crystal, symmetry, system, method, result
intermetallic Pd2Cu5Ga (041) surface, Pbam, -, "learned potential, on a structure that it relaxed and DFT didn't", machine-learning force field (MLFF) adsorption energy ΔE_ads of O at a geometry relaxed only with the MLFF 0.74 eV; machine-learning force field (MLFF) adsorption energy ΔE_ads of S at a geometry relaxed only with the MLFF -1.44 eV; MLIP-predicted adsorption energy difference (O minus S) at the MLIP-optimized geometry without DFT reoptimization 2.18 eV
Li4Ba3Bi4, Immm, (121) surface, "learned potential, on a structure that it relaxed and DFT didn't", machine-learning force field (MLFF) adsorption energy ΔE_ads of O at a geometry relaxed only with the MLFF -0.57 eV